First-principles data

Crystal, Symmetry, Method, E_form [eV per atom]
Mg2CoNi3, P63/mmc, PBE, -0.17
Ba2P7Cl, P21/m, r²SCAN+rVV10, -1.00